Calculated properties

Q: What does HSE06 hybrid DFT give for MgPb<sub>2</sub>As<sub>2</sub> (magnesium lead arsenide) [No. 164]?
A: The theoretical bandgap energy is 0.00 eV.

Q: What does r2SCAN meta-GGA give for Sr<sub>2</sub>Cu<sub>2</sub>Ga intermetallic [No. 164]?
A: The logarithmic moment ω<sub>log</sub> of the Eliashberg spectral function at the r2SCAN level is 9.5 meV and the twice the first moment of the Eliashberg function α²F(ω) in r2SCAN is 44 meV².

Task: estimate the r²SCAN+D4 result for (HF)<sub>4</sub>(ClF) [No. 1].
Answer: volume 13.0 Å³ per atom

Task: estimate the HSE06 hybrid DFT result for CdIn2Se4 [I-42m].
Answer: theoretical minimum direct band gap 1.69 eV, ρ 5.31 g/cm^3 and E<sub>hull</sub> (compound itself excluded from the hull) -22 meV/atom
Experiment gives CdIn2Se4 (tetragonal pseudocubic, P-42m) a density of 5.54 g/cm³. Experiment gives CdIn2Se4 (α, P-42m) a smallest direct gap of 1.65 eV (thermoreflectance).